Computed values

Calculations on an O atom (neighbours Ga at 1.85 Å (which has 4 O), Zn at 1.91 Å (3 O), Zn at 2.06 Å (4 O), Zn at 2.08 Å (3 O); 3.04 Å from the defect) at an O vacancy (charge 0; the missing O was bonded to 1 Ga and 3 Zn; nearest metals Ga at 1.6 Å, Zn at 1.7 Å, Zn at 2.5 Å, Zn at 2.6 Å and Zn at 3.7 Å) in low-density a-InGaZnO₄ model with ρ = 5.24 g·cm⁻³ with r2SCAN meta-GGA (remark: such values missed their lab check; a learned potential made the glass) yield a ¹⁷O quadrupolar coupling constant C_Q of 2.42 MHz and an EFG tensor asymmetry of 0.81.